Q: What does r2SCAN give for an O atom (bonded to 2 In and 1 Ga; 3.53 Å from the defect) at interstitial H (charge +1; as a hydroxyl; nearest metals In at 2.6 Å, Zn at 2.7 Å, In at 2.8 Å, Ga at 3.0 Å and In at 3.1 Å) in amorphous InGaZnO4 of low density (5.53 g/cm³) (remark: not checked against measurements; a learned potential made the glass; without the cell's charged background, about 0.2 eV higher per unit of positive charge; with the core hole its sign may differ)?
A: The O 1s BE shift (initial state only) vs. mean O BE of the defect-free film is -0.43 eV and the O 1s binding energy shift in the initial-state approximation, relative to the same atom without the defect is 0.00 eV.